{"formula": "orthorhombic ordered InAs₀.₇₅P₀.₂₅", "sg": "#25", "case": "missing arsenic atom (VAs), site 1c at 0.5 0 0.25", "xc": "DD-RSH-CAM", "remark": "further charges may be stable", "(3+/1+) transition level above the valence band [eV]": 0.19, "(3+/1+) transition level below the conduction band [eV]": 0.51, "(1+/1-) transition level above the valence band [eV]": 0.69, "(1+/1-) transition level below the conduction band [eV]": 0.01}
{"formula": "monoclinic SnGa₄S₇", "sg": "#7", "case": "gallium-on-tin antisite defect (GaSn)", "xc": "hybrid DFT (HSE06)", "(1+/1-) transition level above the valence band [eV]": 1.55, "(1+/1-) transition level below the conduction band [eV]": 1.69}
{"formula": "triclinic Ba₈Al₁₀O₄₁B₁₂", "sg": "#2", "case": "missing oxygen atom (VO), site 2i at 0.32 0.29 0.09", "xc": "hybrid DFT (HSE06)", "(2+/0) transition level above the valence band [eV]": 3.02, "(2+/0) transition level below the conduction band [eV]": 3.23, "(0/1-) acceptor level above the valence band [eV]": 6.10, "(0/1-) acceptor level below the conduction band [eV]": 0.15}
{"formula": "PtTeSe4", "sg": "C2/m", "case": "As on Se's site, site 4i at 0.38 0 0.09", "xc": "hybrid DFT (HSE06)", "(0/1-) acceptor level above the valence band [eV]": 0.00, "(0/1-) acceptor level below the conduction band [eV]": 0.43}